According to SevenNet-l3i5+D3(BJ) (machine-learned potential), LuNbO2S2 [C2, No. 5] (remark: doubtful: the cell and its end members may not have kept one structure) has a formation energy referenced to the C2/c phases of LuNbO4 and LuNbS4 of 122.7 meV per atom.